DFT results

- Ag$_2$InRh$_3$ (P4/mmm): SevenNet-0 (machine-learned potential) Hill shear modulus 41.11 GPa, Hill-averaged Young's modulus 113.7 GPa, second-order elastic constant C$_{11}$ 187.1 GPa, second-order elastic constant C$_{12}$ 152.2 GPa, second-order elastic constant C$_{13}$ 151.6 GPa, second-order elastic constant C$_{33}$ 179.3 GPa
- Cs2Cd2PBi (P4mm): PET-OMAD-S (machine-learned potential) Hill shear modulus 12.44 GPa, Hill-averaged Young's modulus 30.50 GPa, second-order elastic constant C$_{11}$ 41.60 GPa, second-order elastic constant C$_{12}$ 7.11 GPa, second-order elastic constant C$_{13}$ 11.72 GPa, second-order elastic constant C$_{33}$ 25.12 GPa
- Cu$_3$Pt$_2$Ti$_5$ (P3m1): EAM (force field) Hill shear modulus 37.82 GPa, Hill-averaged Young's modulus 102.9 GPa, second-order elastic constant C$_{11}$ 180.0 GPa, second-order elastic constant C$_{12}$ 117.9 GPa, second-order elastic constant C$_{13}$ 77.71 GPa, second-order elastic constant C$_{33}$ 200.2 GPa
- Li$_2$Lu$_2$PbPd$_2$Si (R3m): PET-OMat-S (machine-learned potential) Hill shear modulus 36.74 GPa, Hill-averaged Young's modulus 96.52 GPa, second-order elastic constant C$_{11}$ 148.8 GPa, second-order elastic constant C$_{12}$ 64.01 GPa, second-order elastic constant C$_{13}$ 46.44 GPa, second-order elastic constant C$_{33}$ 164.7 GPa
- AlAu7 (P2/m): SevenNet-0 (machine-learned potential) Hill shear modulus 5.91 GPa, Hill-averaged Young's modulus 17.45 GPa, isotropic Poisson ratio (VRH) 0.478, polycrystalline P-wave velocity 2.908 km s⁻¹, transverse sound velocity v$_t$ of the polycrystalline aggregate 0.600 km s⁻¹, Debye temperature from elastic constants 78.20 K
- Tl2BiSbO8 (Immm): MACE-MPA-0 (machine-learned potential) (remark: doubtful: the cell is unstable against strain in DFT) Hill shear modulus 42.47 GPa, Hill-averaged Young's modulus 111.5 GPa, isotropic Poisson ratio (VRH) 0.313, polycrystalline P-wave velocity 4.339 km s⁻¹, transverse sound velocity v$_t$ of the polycrystalline aggregate 2.263 km s⁻¹, Debye temperature from elastic constants 309.3 K
- HfS$_2$Se$_2$Ti (P2/m), with the lattice vectors of HfZrS$_2$Se$_2$: rev-vdW-DF2 Hill shear modulus 20.97 GPa, Hill-averaged Young's modulus 48.72 GPa, isotropic Poisson ratio (VRH) 0.162
- Cu$_2$HgS$_2$SeSiTe (Cm): SevenNet-l3i5 (machine-learned potential) Hill shear modulus 18.31 GPa, Hill-averaged Young's modulus 49.44 GPa, isotropic Poisson ratio (VRH) 0.350, polycrystalline P-wave velocity 3.736 km s⁻¹, transverse sound velocity v$_t$ of the polycrystalline aggregate 1.793 km s⁻¹, Debye temperature from elastic constants 211.6 K
- MgZrNi (P-62m): SevenNet-l3i5 (machine-learned potential) (remark: doubtful: it relaxed to a cell whose proportions differ from the given one's by over 8%) Hill shear modulus 20.98 GPa, Hill-averaged Young's modulus 59.16 GPa, second-order elastic constant C$_{11}$ 126.2 GPa, second-order elastic constant C$_{12}$ 89.27 GPa, second-order elastic constant C$_{13}$ 112.1 GPa, second-order elastic constant C$_{33}$ 133.0 GPa
- Al$_2$PdSr (P2$_1$/m): PET-OMat-S (machine-learned potential) Hill shear modulus 30.24 GPa, Hill-averaged Young's modulus 76.76 GPa, highest Γ-point phonon frequency of the simulation cell 300.2 cm^-1, isotropic Poisson ratio (VRH) 0.269, polycrystalline P-wave velocity 4.572 km s⁻¹, transverse sound velocity v$_t$ of the polycrystalline aggregate 2.569 km s⁻¹
- CsKPb2As2 (P3m1): PET-OMat-S+D3(BJ) (machine-learned potential) Hill shear modulus 12.55 GPa, Hill-averaged Young's modulus 31.82 GPa, second-order elastic constant C$_{11}$ 39.59 GPa, second-order elastic constant C$_{12}$ 18.85 GPa, second-order elastic constant C$_{13}$ 13.57 GPa, second-order elastic constant C$_{33}$ 35.38 GPa
- Pb$_5$STe$_4$ (Imm2): MACE-MPA-0 (machine-learned potential) Hill shear modulus 17.81 GPa, Hill-averaged Young's modulus 45.58 GPa, isotropic Poisson ratio (VRH) 0.280, polycrystalline P-wave velocity 2.758 km s⁻¹, transverse sound velocity v$_t$ of the polycrystalline aggregate 1.525 km s⁻¹, Debye temperature from elastic constants 155.8 K
- La5PSb4 (I4/mmm): PET-OMat-S (machine-learned potential) Hill shear modulus 28.28 GPa, Hill-averaged Young's modulus 72.09 GPa, second-order elastic constant C$_{11}$ 88.20 GPa, second-order elastic constant C$_{12}$ 53.13 GPa, second-order elastic constant C$_{13}$ 17.21 GPa, second-order elastic constant C$_{33}$ 127.9 GPa
- Fe$_7$Si (I4/mmm): PET-OMat-S (machine-learned potential) Hill shear modulus 82.91 GPa, Hill-averaged Young's modulus 211.3 GPa, second-order elastic constant C$_{11}$ 289.1 GPa, second-order elastic constant C$_{12}$ 47.57 GPa, second-order elastic constant C$_{13}$ 126.7 GPa, second-order elastic constant C$_{33}$ 223.7 GPa
- Ag$_2$Al$_4$CoNi (P4mm), with the lattice vectors of Ru$_2$CoNiAl$_4$: PET-OMat-S (machine-learned potential) Hill shear modulus 59.00 GPa, Hill-averaged Young's modulus 160.9 GPa, second-order elastic constant C$_{11}$ 217.6 GPa, second-order elastic constant C$_{12}$ 193.7 GPa, second-order elastic constant C$_{13}$ 167.5 GPa, second-order elastic constant C$_{33}$ 283.1 GPa
- Sn4SSe2Te (P4/mmm): MACE-MPA-0 (machine-learned potential) Hill shear modulus 16.39 GPa, Hill-averaged Young's modulus 44.00 GPa, second-order elastic constant C$_{11}$ 73.11 GPa, second-order elastic constant C$_{12}$ 50.10 GPa, second-order elastic constant C$_{13}$ 16.43 GPa, second-order elastic constant C$_{33}$ 106.3 GPa